DFT results

According to HSE06+BSE, Cs<sub>2</sub>AlF<sub>5</sub> (cesium pentafluoroaluminate) (space group P4/mmm) has a lowest direct exciton binding energy of 1.471 eV and a n(589 nm) with excitonic effects of 1.517. At the PBEsol level, the lanthanum lead oxide La<sub>6</sub>Pb<sub>3</sub>O<sub>2</sub> (space group I4/mmm) shows a N(E) within ~0.4 eV of E<sub>F</sub> of 0.586 states/eV per atom. According to PBEsol, the magnesium silver telluride MgAg<sub>2</sub>Te<sub>2</sub> (space group P-3m1) has an elastic modulus C<sub>13</sub> of 38.85 GPa, an elastic modulus C<sub>33</sub> of 97.61 GPa, an elastic modulus C<sub>44</sub> of 28.40 GPa, a Voigt-Reuss-Hill Poisson ratio ν<sub>VRH</sub> of 0.332, a longitudinal wave speed c<sub>L</sub> in a polycrystal of 3.548 km/s and a polycrystalline transverse sound velocity of 1.781 km/s. At the optB86b-vdW level, Ge1 In1 Sb1 Se4 (space group R3m) shows a cell volume per atom of 25.2 Å^3/atom. According to HSE06, MgRh3B (space group P63/mmc) has a calculated electronic band gap of 0.00 eV. According to r²SCAN, intermetallic ScMo<sub>5</sub> (space group Cmmm) (remark: without LO-TO splitting) has a top zone-centre optical mode of 286 cm⁻¹. At the optB88-vdW level, intermetallic CuAuSn (space group I4mm) shows a cell volume per atom of 19.1 Å^3/atom. According to r²SCAN, the cesium silver arsenide Cs<sub>2</sub>AgAs (space group Cmcm) has a cell volume per atom of 37.0 Å^3/atom. According to PET-OMat-S (machine-learned potential), intermetallic Nb<sub>3</sub>IrPt<sub>2</sub> (space group P4/mmm) has a lowest zone-centre optic mode frequency (negative when imaginary) of 69.31 cm⁻¹. According to PET-OMat-S (machine-learned potential), LaLuO<sub>3</sub> (lanthanum lutetium oxide) (space group P3m1) (at 6 GPa) has a lowest zone-centre optic mode frequency (negative when imaginary) of 101.1 cm⁻¹, a direction-averaged lattice contribution to the thermal conductivity at room temperature of 5.965 W/mK, a κ<sub>ph</sub>(300 K) perpendicular to the c axis of 5.708 W/mK, a c-axis κ<sub>lat</sub> at room temperature of 6.479 W/mK and an average lattice thermal conductivity of the isotopically pure crystal at room temperature of 5.966 W/mK. At the BEEF-vdW level, ZrPt2S2Se4 (space group C2/m) shows a calculated electronic band gap of 0.56 eV. According to PBEsol, Sr2AuSb (space group P4/mmm) has a formation energy per atom of -0.83 eV atom⁻¹.